DFT results

crystal; case; theory; remark; binding energy with respect to the hydrogen interstitial 6.3 Å deep in the germanium (positive when bound) for a Fermi level in the middle of the germanium band gap [eV]; H binding energy referenced to an interstitial site 6.3 Å inside the Ge (Fermi energy at the CBM of Ge, positive if favorable) [eV]
added H atom at a regular Ge-Ge bond near the GeO2/Ge(001) interface; 1.1 Å deep in Ge, measured from interface 1; HSE06; "one site in one model; the passivant doesn't stay bonded at the defect; the defect moves or rebonds away from this site; includes a wider rearrangement of the stack; not checked against measurements"; 1.58; 1.58